Simulation summary

## Li₂TeF₆ [P3̄1m], P3̄1m chemical order, 33% hetero-pairs
HSE06 results
enthalpy of formation: -2.01 eV per atom

## Co₃C [R3̄c]
r2SCAN results
enthalpy of formation: 0.20 eV per atom
lab value: Co3C (Pnma): formation enthalpy 3.95 kcal/mol, or 0.0428 eV/atom (298 K)

## SrSc₄Ga₅ [P4/mmm]
AM05 results
remark: doubtful: it includes the strain energy of another functional's geometry
enthalpy of formation: -0.58 eV per atom

## Rh7In [Fm-3m]
r2SCAN+SOC results
enthalpy of formation: -0.10 eV per atom

## Mg₂LuWO₆ [R3]
vdW-DF-cx results
enthalpy of formation: -2.91 eV per atom

## Pd2GeS6 [C2/m]
SevenNet-0 (machine-learned potential) results
remark: doubtful: it includes the strain energy of another functional's geometry
enthalpy of formation: -0.16 eV per atom

## Co₂In [P6₃/mmc]
PET-OMat-S (machine-learned potential) results
enthalpy of formation: 0.30 eV per atom

## NiAg₂Cu₂Al₅ [Cm]
PBEsol results
enthalpy of formation: -0.23 eV per atom

## Cs2SnF2I4 [I4/mmm]
BEEF-vdW results
enthalpy of formation: -1.68 eV per atom

## Ca3SnGe5P6 [Cm]
PET-OMat-S (machine-learned potential) results
enthalpy of formation: -0.46 eV per atom

## Cd₄SnTe₅ [R3̄m]
PBEsol results
enthalpy of formation: -0.28 eV per atom

## TiMnPdCd [Pmmm]
r2SCAN results
remark: doubtful: it includes the strain energy of another functional's geometry
enthalpy of formation: -0.19 eV per atom